Simulation summary

## FeCu₄Al₅ intermetallic [P4/mmm]
GGA-PBE results
density of states within about 0.4 eV of the Fermi level: 0.315 states/eV per atom

## C15 NbCr2 [Fd-3m], neutral Cr-on-Nb antisite, 24-atom cell
GGA-PBE results
density of states within about 0.4 eV of the Fermi level: 1.063 states/eV per atom
spin polarisation near the Fermi level: 13.03 %
net spin moment of the cell: 3.442 μB
largest spin moment on one atom: 2.271 μB

## SnCSi₆ [R3m], neutral tin vacancy, calculated in a cell of 32 atoms
vdW-DF-cx results
density of states within about 0.4 eV of the Fermi level: 0.243 states/eV per atom

## GeSi₃C₃Sn [P3m1], antimony-for-germanium substitution, sublattice concentration 1/4
SCAN results
density of states within about 0.4 eV of the Fermi level: 0.167 states/eV per atom

## L12 Pd₃Fe, neutral iron-on-palladium antisite, calculated in a cell of 32 atoms
DFT-LDA results
density of states within about 0.4 eV of the Fermi level: 1.057 states/eV per atom
spin polarisation near the Fermi level: -47.72 %
net spin moment of the cell: 35.22 μB
largest spin moment on one atom: 3.113 μB

## hafnium titanium nitride (HfTiN) [Cmmm]
r2SCAN+rVV10 results
density of states within about 0.4 eV of the Fermi level: 0.442 states/eV per atom

## bcc niobium metal, tungsten on a lattice site, sublattice concentration 1/32
r²SCAN results
remark: doubtful
density of states within about 0.4 eV of the Fermi level: 1.301 states/eV per atom

## Ge₃Bi₂Te₆ [Cm], neutral germanium vacancy (site 2 of 3), calculated in a cell of 33 atoms
rVV10 results
density of states within about 0.4 eV of the Fermi level: 0.240 states/eV per atom

## ZrPtSe4 [P-3m1]
DFT-LDA results
density of states within about 0.4 eV of the Fermi level: 0.196 states/eV per atom

## BaSr intermetallic [Pm3̄m]
GGA-PBE results
density of states within about 0.4 eV of the Fermi level: 1.516 states/eV per atom
shear modulus (Hill average): 5.47 GPa
Young's modulus (Hill average): 13.86 GPa
energy of mixing from Sr and Ba in the Im-3m structure: 1.334 meV/atom
Poisson's ratio (Hill average): 0.266
longitudinal speed of sound in a polycrystal: 2.327 km/s

## Li3Ag5 [P3m1], Zn substituting for Ag (site 4 of 5), 20% Zn
LAK results
density of states within about 0.4 eV of the Fermi level: 0.316 states/eV per atom

## cobalt nickel platinum silicide (CoNiPtSi₆) [Imm2]
PW91 results
density of states within about 0.4 eV of the Fermi level: 0.198 states/eV per atom
energy of mixing from CoNi2Si6 and CoPt2Si6 in the Immm structure: 11.57 meV/atom